{"compound": "ordered Cd0.125Hg0.125Zn0.75Te", "space_group": "Cm", "method": "r²SCAN", "mean electron effective mass [electron masses]": 0.10}